Calculated properties

CaTi₂O₅ [No. 55], 300 K by DFT-r2SCAN => upper cut-off frequency enclosing 50% of the integrated spectral thermal conductivity κ(ω) 75 cm-1, upper cut-off frequency enclosing 90% of the integrated spectral thermal conductivity κ(ω) 306 cm-1
K₂Sn(OH)₆ (potassium hexahydroxostannate(IV)) [No. 148], 300 K by DFT-r2SCAN => upper cut-off frequency enclosing 50% of the integrated spectral thermal conductivity κ(ω) 52 cm-1, upper cut-off frequency enclosing 90% of the integrated spectral thermal conductivity κ(ω) 130 cm-1
ordered SnSe₁.₅S₀.₅ [No. 6], 300 K by r2SCAN+rVV10 => upper cut-off frequency enclosing 50% of the integrated spectral thermal conductivity κ(ω) 48 cm-1, upper cut-off frequency enclosing 90% of the integrated spectral thermal conductivity κ(ω) 102 cm-1
ScRhF6 [R-3], at 600 K by DFT-r2SCAN => upper cut-off frequency enclosing 50% of the integrated spectral thermal conductivity κ(ω) 69 cm-1, upper cut-off frequency enclosing 90% of the integrated spectral thermal conductivity κ(ω) 288 cm-1
GeAsP [No. 4], 600 K by r2SCAN+rVV10 => upper cut-off frequency enclosing 50% of the integrated spectral thermal conductivity κ(ω) 41 cm-1, upper cut-off frequency enclosing 90% of the integrated spectral thermal conductivity κ(ω) 95 cm-1
CrF2 [P21/c], at 300 K by r2SCAN+U => upper cut-off frequency enclosing 50% of the integrated spectral thermal conductivity κ(ω) 83 cm-1, upper cut-off frequency enclosing 90% of the integrated spectral thermal conductivity κ(ω) 322 cm-1
Ba₂Nb₂O₇ [No. 36], 300 K by DFT-r2SCAN => upper cut-off frequency enclosing 50% of the integrated spectral thermal conductivity κ(ω) 79 cm-1, upper cut-off frequency enclosing 90% of the integrated spectral thermal conductivity κ(ω) 323 cm-1
NiPt₃Si₄ [No. 11], 600 K by DFT-r2SCAN => upper cut-off frequency enclosing 50% of the integrated spectral thermal conductivity κ(ω) 53 cm-1, upper cut-off frequency enclosing 90% of the integrated spectral thermal conductivity κ(ω) 141 cm-1